Calculated properties

At the PBE level, a neutral F_{i} center in potassium hexafluoroplatinate in P-3 (27 atoms per supercell) shows a net spin moment of the cell of 0.999 μB and a largest spin moment on one atom of 0.398 μB.